DFT results

MACE-MPA-0 (machine-learned potential) gives the point defect V_O (q = 0) (site 3 of 3) in Ba2LaTi2O7 (I4/mmm, #139) (24-atom cell, from the pure elements) an E_f of 6.24 eV.